First-principles data

[r²SCAN] Cu2Au8In (C2/m): absorption of a small sphere in water (400 to 700 nm) = 27 μm²/μm³, absorption of a small sphere in water (700 to 1350 nm) = 1.5 μm²/μm³
[r²SCAN] ordered Hf0.5Zr2.5C2 (C2/m): mean Bader basin volume (Hf) = 11.5 Å³, mean Bader basin volume (Zr) = 16.8 Å³, mean Bader basin volume (C) = 14.9 Å³
[r²SCAN] CsNiCuH6 (P312): mean electron mass = 0.53 m_e
[r²SCAN] In3GaSn3 (P-1): electrons per atom (filled shells, In 5s) = 1.3, band centre from the Fermi level (filled shells, In 5s) = -4.84 eV, electrons per atom (filled shells, In 5p) = 1.7, band centre from the Fermi level (filled shells, In 5p) = -3.62 eV, electrons per atom (filled shells, Ga 4s) = 1.3, band centre from the Fermi level (filled shells, Ga 4s) = -5.54 eV
[r²SCAN] Y2Pd9Ag (P4/mmm): resistivity times mean free path along worst axis = 17.1 ×10⁻¹⁶ Ω m²
[r²SCAN] Y2Pt2Au (P4/mbm): states at Fermi level with spin-orbit coupling = 0.58 per eV per atom
[r²SCAN] Ta2Ga3Al (C2/m): reflectance (450 nm) = 53 %, reflectance (550 nm) = 54 %, reflectance (633 nm) = 54 %, reflectance (650 nm) = 54 %
[r²SCAN] Nb3Mn3Ge2Si (P-62m): field gradient Vzz (Si) = -0.94 ×10²¹ V/m², field gradient's asymmetry (Si) = 0.11
[r²SCAN] ordered Ga0.25Al0.75Sb (P-43m): r2SCAN gap without the coupling = 0.79 eV
[HSE06] BaMgMoF7 (P21/c): theoretical band gap = 4.6 eV
[r²SCAN] Mg3TcN4 (Pmn21): nearest neighbours (Tc–N) = 1.84 Å, nearest neighbours (Mg–N) = 2.05 Å
[r²SCAN] TlH2AsO4 (Fdd2): volume = 14 Å³/atom
[r2SCAN+rVV10] Cs2NiP2 (Cmcm): electron density of states mass = 1.8 m_e, effective density of conduction states at 300 K = 6.1e+19 per cm³, distance to the next conduction band = 0.39 eV, hole mass = 2.3 m_e, hole density of states mass = 4.9 m_e, effective density of valence states at 300 K = 2.8e+20 per cm³
[r²SCAN] Pt2Cu3Ga8 (Cmmm): interband ε2 (3 eV) = 15, interband ε2 (5 eV) = 6.1
[r²SCAN] Ta6RhSn (Pm-3): colour CIELAB (L*) = 85, colour CIELAB (a*) = 2, colour CIELAB (b*) = 6, colour CIELAB (C*) = 7
[r²SCAN] La8PdCu2 (C2/m): permittivity at 633 nm (ε1) = -12, permittivity at 633 nm (ε2) = 24